compound & system & theory & remark & result \\
\hline
amorphous In-Ga-Zn oxide (In:Ga:Zn = 3:2:1) & O atom (bonded to 2 In and 1 Ga at 1.85 to 2.18 Å), defect-free, quenched sample 2 & HSE06 on r2SCAN geometries & such values missed their lab check; a learned potential made the glass & ¹⁷O quadrupole coupling C_Q (eQV_zz/h) 5.64 MHz \\
wurtzite GaN with Gd on 33.3% of the cation sites & (0001) film at +1% biaxial strain, one quasi-random Ga32Gd16N48 cell & r2SCAN+rVV10 & not checked against measurements & k_t² 9.5 % \\
amorphous Ga-Zn mixed oxide with a molar Ga-to-Zn ratio of 2:1 & O atom (bonded to 3 Ga; 2.78 Å from the defect) at an O vacancy holding two H (charge 0; as two H on metals; the missing O was bonded to 3 Ga; nearest metals Ga at 1.9 Å, Ga at 2.0 Å, Ga at 2.4 Å, Ga at 3.3 Å and Ga at 3.4 Å) & LAK on r2SCAN geometries & such values missed their lab check; a learned potential made the glass & ¹⁷O quadrupole coupling C_Q (eQV_zz/h) 5.39 MHz \\
an N vacancy near the interface of pseudomorphic Al0.25Ga0.75N on GaN(0001) & 6.2 Å into the GaN from interface 2, the N face, (000-1), of GaN against Al0.25Ga0.75N, at a site bonded to 4 Ga & r²SCAN & one site in one model; one charge is only metastable; the same calculation in HSE06 missed its lab check & trap energy ET − EV for the +3/+2 transition, with respect to the GaN valence band -0.07 eV; trap energy ET − EV for the +3/+1 transition, with respect to the GaN valence band -0.09 eV; trap energy ET − EV for the +2/+1 transition, with respect to the GaN valence band -0.11 eV; trap energy ET − EV for the +1/0 transition, with respect to the GaN valence band 2.45 eV; trap energy ET − EV for the 0/-1 transition, with respect to the GaN valence band 2.60 eV \\